Simulation summary

[r2SCAN] MgZr2In2 in P4/mbm, #127: Mg-site V_zz = 0.46 ×10²¹ V/m², EFG asymmetry (Mg) = 0.00, size of the Mg NMR quadrupolar coupling C_Q = 2.23 MHz, highest Mg NQR frequency = 0.669 MHz, Zr-site V_zz = 6.28 ×10²¹ V/m², EFG asymmetry (Zr) = 0.51
[r2SCAN+rVV10] CsTl2AgBr4 in Cmcm, #63: Cs-site V_zz = -0.71 ×10²¹ V/m², EFG asymmetry (Cs) = 0.77, size of the Cs NMR quadrupolar coupling C_Q = 0.059 MHz, highest Cs NQR frequency = 0.012 MHz, Tl-site V_zz = 1.94 ×10²¹ V/m², EFG asymmetry (Tl) = 0.44
[r2SCAN] BaSrPuN3 in C2/c, #15: Ba-site V_zz = 9.39 ×10²¹ V/m², EFG asymmetry (Ba) = 0.43, size of the Ba NMR quadrupolar coupling C_Q = 53.6 MHz, highest Ba NQR frequency = 27.6 MHz, Sr-site V_zz = 8.53 ×10²¹ V/m², EFG asymmetry (Sr) = 0.05
[r2SCAN] Li2Pr2Ge3 in Cmcm, #63: Li-site V_zz = -0.06 ×10²¹ V/m², EFG asymmetry (Li) = 0.42, size of the Li NMR quadrupolar coupling C_Q = 0.059 MHz, highest Li NQR frequency = 0.031 MHz
[r2SCAN] YScPdZn in P4mm: Pd-site V_zz = -4.63 ×10²¹ V/m², EFG asymmetry (Pd) = 0.00, size of the Pd NMR quadrupolar coupling C_Q = 73.9 MHz, highest Pd NQR frequency = 22.2 MHz, Zn-site V_zz = -0.16 ×10²¹ V/m², EFG asymmetry (Zn) = 0.00
[r2SCAN] Y2Ni3CuAl4 in P-4m2, #115: Y-site V_zz = 3.56 ×10²¹ V/m², EFG asymmetry (Y) = 0.18, Cu-site V_zz = 1.61 ×10²¹ V/m², EFG asymmetry (Cu) = 0.00, size of the Cu NMR quadrupolar coupling C_Q = 8.58 MHz, highest Cu NQR frequency = 4.29 MHz
[r2SCAN] Zr3Cu4Ga2 in C2/m, #12: Ga-site V_zz = 6.80 ×10²¹ V/m², EFG asymmetry (Ga) = 0.09, size of the Ga NMR quadrupolar coupling C_Q = 28.1 MHz, highest Ga NQR frequency = 14.1 MHz
[r2SCAN] Sr3Mg2Zn4 in C2/m, #12: Mg-site V_zz = -0.92 ×10²¹ V/m², EFG asymmetry (Mg) = 0.34, size of the Mg NMR quadrupolar coupling C_Q = 4.40 MHz, highest Mg NQR frequency = 1.29 MHz
[r2SCAN+rVV10] MnTeSe4 in C2/m, #12: Mn-site V_zz = 0.73 ×10²¹ V/m², EFG asymmetry (Mn) = 0.41, size of the Mn NMR quadrupolar coupling C_Q = 5.84 MHz, highest Mn NQR frequency = 1.70 MHz, Te-site V_zz = 6.40 ×10²¹ V/m², EFG asymmetry (Te) = 0.16
[r2SCAN] Cr2FeNi in Pmmm: Fe-site V_zz = 0.81 ×10²¹ V/m², EFG asymmetry (Fe) = 0.17, Ni-site V_zz = -2.64 ×10²¹ V/m², EFG asymmetry (Ni) = 0.26, size of the Ni NMR quadrupolar coupling C_Q = 10.3 MHz, highest Ni NQR frequency = 5.22 MHz
[r2SCAN] Ni2S in C2/c: Ni-site V_zz = -3.84 ×10²¹ V/m², EFG asymmetry (Ni) = 0.92, size of the Ni NMR quadrupolar coupling C_Q = 15.1 MHz, highest Ni NQR frequency = 8.53 MHz, S-site V_zz = 1.15 ×10²¹ V/m², EFG asymmetry (S) = 0.66
[r2SCAN] Ba3Zn2In3 in C2/m, #12: Zn-site V_zz = 6.37 ×10²¹ V/m², EFG asymmetry (Zn) = 0.50, size of the Zn NMR quadrupolar coupling C_Q = 18.8 MHz, highest Zn NQR frequency = 5.40 MHz